Computed values

Crystal & Symmetry & System & Method & Remark & CBM effective mass [mₑ] \\
\hline
CI3F & Pnma & at 6 GPa & r2SCAN+D3(BJ) & doubtful & 1.12 \\
SbF5 & I4/m & - & rev-vdW-DF2 & - & 0.83 \\